With r²SCAN+rVV10, we obtain for Si<sub>0.54</sub>Ca<sub>0.2</sub>Al<sub>0.16</sub>B<sub>0.1</sub>O<sub>1.055</sub>N<sub>0.41</sub> glass (remark: a learned potential made the glass) an average bond length of 1.887 angstrom and a formation energy of -2.49 eV per atom.